Calculated properties

r2SCAN+D4 run on monoclinic C₄I₂F₆Te (C2/c) (remark: without LO-TO splitting) finished: ω_max(Γ) = 1762 cm^-1
EAM (force field) run on monoclinic Ni₃Ag₂Cu₂ (C2/m) (remark: without LO-TO splitting) finished: ω_max(Γ) = 258 cm^-1
PBEsol run on Nb5RuGe2 (P-4m2) (remark: without LO-TO splitting) finished: ω_max(Γ) = 304 cm^-1
rVV10 run on triclinic C₉H₈BrNS (P1̄) (remark: without LO-TO splitting) finished: ω_max(Γ) = 3114 cm^-1
PBEsol run on NaNCO (R3m), +2.4% biaxial strain in the (0001) plane (remark: without LO-TO splitting) finished: ω_max(Γ) = 2255 cm^-1
PET-OMat-S (machine-learned potential) run on orthorhombic La₄Co₃Zn (Pmm2) (remark: doubtful: it relaxed to a cell whose proportions differ from the given one's by over 8%; without LO-TO splitting) finished: ω_max(Γ) = 199 cm^-1
MACE-MPA-0 (machine-learned potential) run on RuCo2Ni2Si10 (R3m) (remark: without LO-TO splitting) finished: ω_max(Γ) = 355 cm^-1
PBEsol run on wurtzite MgTe (remark: without LO-TO splitting) finished: ω_max(Γ) = 261 cm^-1
r2SCAN+D3(BJ) run on triclinic C₂Cl₁₆Si₆ (P1̄) (remark: without LO-TO splitting) finished: ω_max(Γ) = 869 cm^-1
EAM (force field) run on Co6Ag2FeNi (Amm2) (remark: without LO-TO splitting) finished: ω_max(Γ) = 292 cm^-1
SevenNet-0 (machine-learned potential) run on rhombohedral MgSnCl₆ (R3̄) (remark: without LO-TO splitting) finished: ω_max(Γ) = 297 cm^-1
PET-OMat-S+D3(BJ) (machine-learned potential) run on tetragonal CHN (I4mm) (remark: without LO-TO splitting) finished: ω_max(Γ) = 3126 cm^-1